Calculations on an isolated Ru adatom on Ru(0001) with in-surface Ge at a concentration of 1/4 ML with r²SCAN+rVV10 (remark: not checked against measurements; the slab's magnetism may be an artefact; the added element's arrangement is assumed) yield an Ed (hopping, easiest direction) of 0.456 eV and an adatom–surface atom exchange barrier, Eex of 0.826 eV.